{"compound": "Ca2AuGa", "space_group": "P4/mmm", "method": "SCAN+rVV10", "DOS near EF (about ±0.4 eV) [states/eV per atom]": 0.543}
{"compound": "hexagonal Y3MnAl3SiGe", "space_group": "P-6, hexagonal", "method": "GGA-PBEsol", "cell volume per atom [Å^3/atom]": 19}